DFT results

* Ga vacancy with added 2 H near the interface of pseudomorphic Al0.25Ga0.75N on GaN(0001), 4.2 Å into the Al0.25Ga0.75N from interface 1, the Ga face, (0001), of GaN against Al0.25Ga0.75N: HSE06 (remark: one site in one model; not checked against measurements) binding energy (positive if bound) relative to 2 separate atoms of interstitial H 5.0 Å into the Al0.25Ga0.75N (Fermi level at mid-gap of GaN) 7.08 eV, binding energy (positive if bound) relative to 2 separate atoms of interstitial H 5.0 Å into the Al0.25Ga0.75N (Fermi level at the CBM of GaN) 6.27 eV